Simulation summary

Q: What does DFT (r2SCAN) give for V2CrBC2 (Cmcm)?
A: The density ρ is 5.80 g/cm^3, the energy relative to competing phases is 91 meV/atom, the atomisation energy per atom is 6.17 eV per atom and the total density of states (TDOS) at EF is 0.38 per eV per atom.

Q: What does r2SCAN+rVV10 give for Cs2AgAuF6 (I4/mmm)?
A: The density ρ is 6.16 g/cm^3, the energy relative to competing phases is 12 meV/atom and the atomisation energy per atom is 3.43 eV per atom.

Task: estimate the DFT-PBE result for Pt2ZrIn (Fm-3m).
Answer: bulk modulus 160 GPa

Task: estimate the HSE06+D3 result for SrBi3O4Cl3 (I4mm).
Answer: calculated minimum direct band gap 2.31 eV, density ρ 7.35 g/cm^3 and energy relative to competing phases 22 meV/atom